Calculated properties

## amorphous SiO2 with a surface F coverage of 4.1 nm⁻², etch step (*O)3SiF + HF(g) + HF(g) → (*O)2SiF2 + *OH + HF(g) (HF breaking the Si-O back bond, with a second HF as the proton's relay), at the Si that starts bonded to F at 1.56, O at 1.61, O at 1.62 and O at 1.64 Å, whose 1.64 Å bond breaks, 1.45 nm² cell
transition-state theory on HSE06-D3(BJ)//r2SCAN+rVV10 with a CCSD(T) cluster correction results
remark: r2SCAN+rVV10 missed its lab check on barriers; one patch of a glass that a learned potential made; one site of one small amorphous model; the surface is metastable, as it has a lower form
log10 of the rate constant of crossing the barrier in s⁻¹ (from the adsorbed state, 25 °C): -5.4
log10 of the rate constant of crossing the barrier in s⁻¹ (from the adsorbed state, 250 °C): 2.0
log10 of the rate constant of crossing the barrier in s⁻¹ (from the adsorbed state, 600 °C): 5.9

## V2N (space group P-31m, #162), Cd impurity, rich limits set by the pure elements or spontaneous vacancies, ignoring other compounds
r²SCAN results
remark: this method missed its lab check
equilibrium activation energy of diffusion by V vacancies, from its most stable site (V-rich): 5.02 eV
equilibrium activation energy of diffusion by V vacancies, from its most stable site (N-rich): 3.38 eV

## clean surface of HfO2 in the amorphous phase, surface O atom (bonded to 2 Hf, and to Hf of the adsorbate; 0.5 Å below the adsorbate-free surface's top heavy atom) beside reacted HfCl4 (split into Cl3Hf (on Hf and O) and Cl (on Hf)), coverage 0.84 per nm²
PBEsol ΔSCF on r2SCAN+rVV10 geometries results
remark: its lab check passed, but had no case like this; one small patch, and a learned potential made the glass; other products may be lower
core-level O 1s binding energy (from the vacuum level of the adsorbate-free surface, calibrated to one measured line): 536.12 eV
core-level O 1s binding-energy shift (relative to the substrate's own line): 0.34 eV

## corundum (Al2O3), (C_O–Ge_Al) defect complex, charge +1, spin 1, about C1 symmetry, nucleus: Ge with 1 C at 1.86 Å and 5 O at 1.86 to 2.03 Å, part of the defect, 1.86 Å from the atom with the most spin
PBEsol on HSE06 geometries results
remark: the isotropic part lacks core polarization
isotropic ⁷³Ge hyperfine coupling a: 21.4 MHz
axial ⁷³Ge hyperfine coupling b (A∥ = a + 2b): 0.35 MHz

## Mo (space group Im-3m, #229), C-F pair, with C interstitial and F substituting off-center for Mo,, 108-site supercell, 3.02 Å apart, sharing 2 host neighbours, C beside 6 Mo, F beside 5 Mo
r²SCAN results
remark: not checked against measurements; may include binding to the vacancy beside F; the interaction reaches far, so further shells and periodic images may matter
binding energy (positive if they attract): 0.232 eV

## otherwise Cl-covered Ge(001)-2×1, reaction SbH3(g) → SbH2* + H* (dissociative adsorption) at the two atoms of one dimer (bare Ge and bare Ge), 2.56 nm² cell
transition-state theory on HSE06-D3(BJ)//r2SCAN+rVV10 with a ωB97M-V cluster correction results
remark: r2SCAN+rVV10 missed its lab check on barriers
log10 of the rate of crossing the barrier in s⁻¹ (from the gas at 1 Torr, per free site, 400 °C): 4.0
log10 of the rate of crossing the barrier in s⁻¹ (from the gas at 1 Torr, per free site, 500 °C): 3.7
log10 of the rate constant of crossing the barrier in s⁻¹ (from the adsorbed state, 300 °C): 3.6
log10 of the rate constant of crossing the barrier in s⁻¹ (from the adsorbed state, 400 °C): 5.0
log10 of the rate constant of crossing the barrier in s⁻¹ (from the adsorbed state, 500 °C): 6.0

## wurtzite ZnO:Al with 12.5% cation-site substitution and 6.25% of cation sites vacant for charge compensation, stress-free, one quasi-random Zn39Al6O48 cell, uniform polarization reversal through the layered hexagonal structure
HSE06 on r2SCAN+rVV10 geometries results
remark: not checked against measurements
switching barrier: 80.2 meV per formula unit

## parallel bilayer of Bi2Te3 sliding from AbCaB CaBcA to AbCaB AbCaB stacking, sites lettered from the bottom, anions in capitals
r2SCAN+rVV10 results
remark: not checked against measurements
interlayer binding energy (in AbCaB CaBcA stacking): 18.91 meV/Å²
sliding barrier (out of AbCaB CaBcA stacking): 41.30 meV per unit cell
sliding barrier per area (out of AbCaB CaBcA stacking): 2.497 meV/Å²
sliding barrier (out of AbCaB AbCaB stacking): 16.90 meV per unit cell
peak interlayer shear stress (out of AbCaB CaBcA stacking): 475 MPa

## ordered Hf0.5Zr0.5O2 (space group Pc, #7), (W_Hf–H_i) defect complex, polar orthorhombic phase, Hf and Zr in alternate (001) planes, charge 0, spin 1/2, about C1 symmetry, nucleus: W with 1 H at 1.65 Å and 7 O at 2.05 to 2.22 Å, part of the defect and with the most spin
PBEsol on HSE06 geometries results
net spin on the atom (in its Voronoi cell): 0.709 electrons

## gas-phase dissociative ionization e⁻ + RhCp(vtms)(CO) → RhCp(vtms) + CO⁺ + 2 e⁻, vtms: vinyltrimethylsilane
B2GP-PLYP-D3(BJ)//ωB97X-D3(BJ) results
remark: not checked against measurements
thermochemical threshold energy at 0 K: 15.94 eV

## TiSi2 (space group Cmcm, #63), vacancy-mediated Rh diffusion, on Si's site, paired with a vacancy of Si, axes a < c < b
RPBE on r2SCAN geometries results
remark: not checked against measurements
solute-vacancy binding energy (positive if they attract): -0.18 eV

## β-Si3N4(10-10) with 4.5 NH2 and 4.5 NH per nm², In atom (bonded to 3 C, and to N of the surface) of intact adsorbed InMe3, coverage 0.76 per nm²
HSE06 ΔSCF on r2SCAN+rVV10 geometries results
remark: not checked against measurements
core-level In 3d5/2 binding-energy shift (relative to In bonded to 3 C in gaseous InMe3): -2.49 eV